Simulation summary

Calculations on the etch step (*Si)2(*SiF)SiF + H2O(g) → (*Si)2SiF(OH) + *SiHF (H2O breaking the Si-Si dimer bond) on F-Si(100) surface (2×1, 1 F on each dimer atom) (lateral cell size: 1.18 nm²) with HSE06-D3(BJ)//r2SCAN+rVV10 (remark: not checked against measurements) yield an energy of adsorption before reaction (negative = favourable) of -0.42 eV and an E_rxn (product minus isolated reactants) of -1.14 eV.
Calculations on Ca_In in cubic In₂O₃ (charge +1, spin 1, on the In site with 6 O at a mean 2.18 Å, about Ci symmetry, nucleus: O with 2 In at 2.15 to 2.23 Å and 1 Ca at 2.37 Å, with the most spin, mean of 2 alike) with r2SCAN on HSE06 geometries (remark: a lower, rearranged state exists) yield a ¹⁷O nuclear quadrupole coupling e²Qq/h of -10.9 MHz and a N↑ − N↓ in the atom's Voronoi cell of 0.630 electrons.
Calculations on solid Rh(C6H10)(C5H5) (C6H10 has SMILES C=C(C)C(=C)C) (molecular crystal, SG P21/c, 4 f.u./primitive cell, hypothetical packing modeled on the Co analog) with rev-vdW-DF2 yield a d_avg(Rh–C) of 2.186 angstrom, a shortest intermolecular C···H distance of 2.73 angstrom, a shortest H···H contact between neighboring molecules of 2.19 angstrom, a shortest C···C contact between neighboring molecules of 3.60 angstrom and a shortest intermolecular Rh···C distance of 4.04 angstrom.
Calculations on a short-circuited Ag(111)/Hf₀.₅Zr₀.₅O₂(111)/Ag(111) capacitor with the film in the ferroelectric Pca2_1 phase (6 cation planes thick, ordered alloy, fcc Ag strained to fit the film, abrupt single-domain model, polarization counted from cubic fluorite, at the interface that the polarization points away from) with r2SCAN+rVV10 (remark: not checked against measurements; the electrode is strained by up to 6.6%; an electrode reconstructed) yield a 2D density of Hf(film)···Ag(electrode) close contacts of 11.0 per nm², a shortest contact distance between film Hf and electrode Ag atoms of 3.50 angstrom and an average length of interfacial contacts between Hf atoms of the film and Ag atoms of the electrode of 3.64 angstrom.
With r2SCAN+rVV10, we obtain for a 5-layer stack of InSe in AbbA CaaC AbbA CaaC AbbA stacking (sites lettered from the bottom, anions in capitals) an interplanar spacing across the van der Waals gap between layers 1 and 2 from the bottom of 3.126 angstrom, an interplanar spacing across the van der Waals gap between layers 2 and 3 from the bottom of 3.115 angstrom, an interplanar spacing across the van der Waals gap between layers 3 and 4 from the bottom of 3.115 angstrom and an interplanar spacing across the van der Waals gap between layers 4 and 5 from the bottom of 3.126 angstrom.
Calculations on wurtzite ZnO alloyed with Mg at 50% of the cation sites ((0001) layer biaxially strained by 0%, one quasi-random Zn₂₄Mg₂₄O₄₈ structure, one polar domain) with r2SCAN (remark: the same calculation in r2SCAN+rVV10 missed its lab check) yield a d33,eff of a clamped film along the film normal of 8.09 pm/V.
With HSE06 on r2SCAN geometries, we obtain for an O atom (bonded to 3 In and 1 Zn; 3.13 Å from the defect) at an O vacancy holding one H (charge -1; as H on metal; the missing O was bonded to 1 In and 2 Ga; nearest metals Ga at 1.5 Å, Ga at 1.7 Å, In at 2.7 Å, Zn at 3.1 Å and In at 3.5 Å) in amorphous multicomponent oxide with In, Ga and Zn cations in a mole ratio of 1:3:2 (remark: such values missed their lab check; a learned potential made the glass; metals trap two of the electrons, and in HSE06 such forms are almost never as stable as charge +1) a C_Q(¹⁷O) of -2.03 MHz.
With PBE0-D3(BJ)//ωB97X-D3(BJ), we obtain for H-atom loss on electron ionization of gaseous Mo(O)H (products: MoO⁺ + H + 2 e⁻) (remark: not checked against measurements; a ground state's spin is unsure) a 0 K thermochemical threshold energy of 10.47 eV.
Calculations on the reactant-complex minimum on the gas-phase potential energy surface for the protolysis WCl₅ + HN(CH₃)₂ → W(N(CH₃)₂)Cl₄ + HCl (doublet state) with PBE0-D3(BJ)//ωB97X-D3(BJ) (remark: not checked against measurements; strong spin-orbit coupling is left out) yield an enthalpy change from the free reactants at 298 K of -126.3 kJ mol⁻¹.
With HISS, we obtain for P_Si–Hᵢ in beta-Si₃N₄ (net spin moment: 0 μB for charge 0, 1 μB for charge -1) (remark: it has rearranged away from the named sites; one charge is never the lowest (negative U); such values missed their lab check) an E_opt (vertical), electron photoionization to the conduction band from charge -1 of 3.85 eV and a vertical PL energy, valence band hole captured by the defect at q = -1 of 2.77 eV.
Calculations on Hᵢ in MgO (charge -1, atom: Mg with 1 H at 1.76 Å and 6 O at 2.14 to 2.25 Å, 1.8 Å from the defect) with PBEsol ΔSCF on r2SCAN geometries (remark: such values missed their lab check, which had only other elements; the frozen core may make Mg's shifts 10 to 20% too large) yield a Mg 2p core-level shift relative to the perfect crystal of -0.43 eV.
Calculations on Mo(CO)₆ on unpassivated CoSi₂(111), Si-Co-Si trilayer-terminated (molecular adsorption, coverage 0.91 nm⁻²) with vdW-DF2 (remark: not checked against measurements; at best metastable, as a reacted form is lower in r2SCAN+rVV10) yield an adsorbate binding energy Eb (more negative = stronger binding) of 0.72 eV.
With r2SCAN on r2SCAN+rVV10 geometries, we obtain for the reaction Si-N + NH3 → Si-NH2 + H-N of one molecule with one Si-N bond in silicon-rich hydrogenated amorphous silicon nitride (SiN:H) with 13% H (modelled as Si52N56H16) (at one 1.83 Å bond picked for a low product, with the attacked Si bonded to 3 N and 1 Si, and the leaving N to 3 Si at angles of 114° and 125° to the bond) (remark: barely checked against measurements; the glass is a bond-switching model; probably about 0.2 eV too low, to judge by coupled cluster on molecules) an E(TS) − E(free molecule) − E(empty glass) of 0.94 eV and an activation energy Ea from the lowest-energy pre-reaction state at the bond of 1.20 eV.
Calculations on the reaction O-H* + HfCp(NMe2)3 → O-Hf(C5H5)(NMe2)2* + HNMe2 (HfCp(NMe2)3 = (cyclopentadienyl)tris(dimethylamido)hafnium) at a full inhibitor layer of trichloro(propyl)silane (bound by Si(nPr)Cl3 + H* → SiC3H7Cl2* + HCl; 2.5 per nm²), less one molecule per cell, on amorphous HfO₂ surface with an OH density of 6.7 nm⁻² (at a gas pressure of 10 Pa, in a 1.19 nm² simulation cell) with transition-state theory on r2SCAN+rVV10 (remark: not checked against measurements; a surface atom is drawn up, over an unknown barrier; from a constrained structure, not a true saddle; one patch of a glass that a learned potential made; the top may be a constrained point on the way into the layer; with estimated vibrations) yield a log10 of net reaction events per site per second at 150 °C, disregarding competing reactions of -12.7, a log10 of net reaction events per site per second at 250 °C, disregarding competing reactions of -11.6 and a log10 of net reaction events per site per second at 350 °C, disregarding competing reactions of -10.9.
With optB88-vdW on rev-vdW-DF2 geometries, we obtain for an ordered monolayer of the phosphonic acid C8H19O3P (R-PO(OH)2 → RPO3H* + ½ H2, R = octyl) on pristine (111) facet of Au (4.58 molecules per square nanometre, with 1 in the computational cell) (remark: not checked against measurements; noisy by about 0.05 eV; without the herringbone reconstruction) a work function of the surface without the monolayer of 5.46 eV.
With LAK ΔSCF on r2SCAN geometries, we obtain for an In atom (with a share of the trapped electrons; neighbours O at 2.21, 2.26, 2.31 and 2.65 Å; nearest metal Zn at 2.97 Å; 2.1 Å from the defect) at an O vacancy holding one H (charge -1; as H on metal; the missing O was bonded to 1 In, 1 Ga and 1 Zn; nearest metals Ga at 2.0 Å, In at 2.1 Å, Zn at 2.4 Å, In at 3.2 Å and Zn at 3.5 Å) in amorphous In-Ga-Zn oxide (In:Ga:Zn = 1:1:4) (remark: not checked against measurements; a learned potential made the glass; it may ionize in a larger cell; metals trap two of the electrons, and in HSE06 such forms are almost never as stable as charge +1; without the cell's charged background, about 0.2 eV higher per unit of positive charge) an In 3d core-level shift (CLS) from the mean In binding energy in the pristine film of -0.97 eV.
Calculations on Si substituting for La in an off-center position in LaSi₂ (I4₁/amd) with RPBE + defect scattering theory (remark: not checked against measurements) yield an orientationally averaged specific residual resistivity (dilute limit) of 14.2 μΩ cm per at.%.
Calculations on HfO₂:Lu (Pca2₁, 18.8% cation-site substitution, 4.69% of O sites vacant for charge balance) (stress-free, one Hf₂₆Lu₆O₆₁ SQS, monodomain, 1 = long axis, 3 = polarization direction with fluorite as the nonpolar reference) with r2SCAN+rVV10 (remark: not checked against measurements; the polar phase is strongly distorted; a more distorted form of the stress-free polar phase is lower) yield a piezoelectric tensor component d33 of 0.8 pm/V, a piezoelectric tensor component d31 of 4.7 pm/V, a piezoelectric tensor component d32 of -1.9 pm/V, a piezoelectric tensor component d15 of 8.1 pm/V, a piezoelectric tensor component d24 of 17.2 pm/V and an effective d33,f of a film clamped by its substrate, along c of 1.25 pm/V.
Calculations on the reaction Hf(NMe2)4 → C8H23HfN4* + H* (by C-H scission; Hf(NMe2)4 = tetrakis(dimethylamido)hafnium) at a full inhibitor layer of pivalic acid (bound by tBuCOOH → C5H9O2* + ½ H2; 3.8 per nm²), less one molecule per cell, on bare Ru(0001) (1.57 nm² cell) with r2SCAN+rVV10 (remark: the inhibitors move aside, over an unknown barrier) yield a Bader charge of the reacting Ru atom at the transition state of 0.03 e, a Bader charge of the reacting C atom at the transition state of 0.43 e and a Bader charge of the reacting H atom at the transition state of -0.17 e.
With r2SCAN, we obtain for shear displacement of 1/2[1-10] across the (111) slip plane in GaSb (F-43m) (shuffle set, 2% biaxial compressive strain in the slip plane) (remark: not checked against measurements) an unstable stacking fault energy γ_usf with in-plane relaxation also allowed of 931 mJ/m² and a u_max/u_slip on the γ-line, relaxed both normal to the plane and sideways of 0.5.
Calculations on CH₃N(CH₃)CH₂C(CH₃)O adsorbed on the (111) facet of NiSi₂ with Si as the terminating layer with detailed balance with unit sticking on optB88-vdW//rev-vdW-DF2 (remark: the same calculation in rev-vdW-DF2 missed its lab check on binding energies) yield a log10(k_des/s⁻¹) at 200 °C of 0.3, a log10(k_des/s⁻¹) at 300 °C of 3.8 and a log10(k_des/s⁻¹) at 400 °C of 6.2.
Calculations on the reaction [S]* + Mo(CO)6 → [S]Mo(CO)5* + CO at a full inhibitor layer of benzenethiol (bound by PhSH → C6H5* + S* + ½ H2; 2.0 per nm²) on clean (110) surface of molybdenum (1.54 nm² periodic slab model) with optB88-vdW//r2SCAN+rVV10 (remark: not checked against measurements) yield a reaction energy from the separated reactants to the adsorbed products of -1.25 eV and a ΔE_rxn (separated reactants → separated products) of 0.04 eV.
With PBE0-D3(BJ), we obtain for the gas-phase reaction SiH3CH3 → CH3 + SiH3 (remark: not checked against measurements) a heat of reaction, ΔH, at 298 K of 359.3 kJ mol⁻¹ and an entropy of reaction at 298 K and 1 bar of 156 J/(mol K).
With rev-vdW-DF2 on r2SCAN+rVV10 geometries, we obtain for the reaction Si-CH3 + NH3 → Si-NH2 + CH4 of one molecule with one Si-CH3 bond in a-SiCN:H with 39 at.% H (modeled as Si₃₆N₂₂C₂₈H₅₄) (averaged over 3 representative bonds) (remark: barely checked against measurements; the glass is a bond-switching model; probably about 0.2 eV too low, to judge by coupled cluster on molecules) an E(TS) − E(free molecule) − E(empty glass) of 2.15 eV.